Calculated properties

PBE0@PBE gives monoclinic indium germanate (under 5 GPa) a calculated min. direct gap of 4.497 eV. In experiments on In2Ge2O7 (C2/m) at ambient pressure, the band gap is 4.43 eV. GGA-PBE gives Y$_3$Co$_{13}$B$_2$ in P6/mmm a largest local magnetic moment (spin contribution) of 1.550 μ_B. PBE+D3(BJ) gives ZnB₂I₈ in P3̄m1, No. 164 a harmonic mean of the directional hole effective masses of 1.206 m₀. GGA-PBEsol gives Mg$_2$CdZnO$_4$ in C2/m a V/N of 10.4 A^3/atom. GGA-PBEsol gives Ge$_2$BiSbTe$_5$ in Cm a V/N of 30.5 A^3/atom. GGA-PBE predicts that niobium monoxide (NbO) in Pm-3m ((001)-plane biaxial strain: -1%) (remark: without LO-TO splitting) has a highest optical phonon frequency at Γ of 528 cm⁻¹. GGA-PBEsol gives W$_2$Nb$_3$ in Fmmm ((001)-plane biaxial strain: +2%, cell clamped out of plane) a mean nearest-neighbor separation of 2.765 Å, a minimum distance from W to its nearest neighbors of 2.703 Å and a longest center-to-vertex distance in the W coordination polyhedron of 3.268 Å. GGA-PBE gives CaMgF$_2$I$_2$ in R-3m a formation energy from the elements of -1.94 eV per atom. GGA-PBEsol predicts that ordered In$_{0.5}$Ga$_{0.5}$Se in I222 (+1% [010] uniaxial strain) has a cell length a of 6.467 Å, a b of 7.815 Å, a length of lattice vector c of 7.778 Å, a ρ$_{calc}$ of 5.788 g/cm3, a mean nearest-neighbor separation of 2.661 Å and a minimum distance from Ga to its nearest neighbors of 2.444 Å. rev-vdW-DF2 gives SnGe$_7$S$_2$Se$_6$ in Pm ((001)-plane biaxial strain: -0.8%) a longest center-to-vertex distance in the Sn coordination polyhedron of 2.770 Å and a lattice strain perpendicular to the (001) planes of 0.275 %. r2SCAN+D3(BJ) predicts that Cd2SnSiO6 in R3 has a calculated min. direct gap of 2.466 eV. PET-OMat-S (machine-learned potential) predicts that HfTaSi$_2$ in Pmmm has a wavenumber of the lowest-lying optical phonon at the Brillouin zone centre (negative if imaginary) of -72.44 cm⁻¹. GGA-PBEsol predicts that Y$_2$TeO$_6$ in R-3 has a ρ$_{calc}$ of 4.318 g/cm3, a mean nearest-neighbor separation of 1.982 Å, a cell length a of 5.964 Å, a length of lattice vector c of 15.04 Å and an average Y-site bond length (3 nearest neighbors) of 2.159 Å. LAK predicts that Na$_2$MgSe$_2$ in Ibam (-2.4% [001] uniaxial strain) has an effective mass of electrons of 0.25 m₀. BLYP predicts that TiMo$_2$NbO$_8$ in C2/m (remark: not the ground state) has an average DOS within approximately ±0.4 eV of the Fermi level of 0.588 states/eV per atom, a spin polarisation of the electronic states near the Fermi level of 15.81 % and a largest local magnetic moment (spin contribution) of 0.714 μ_B. GGA-PBE gives Li$_2$F in P-3m1 (+1.6% [11-20] uniaxial strain) (remark: doubtful) an average DOS within approximately ±0.2 eV of the Fermi level of 0.137 states/eV per atom.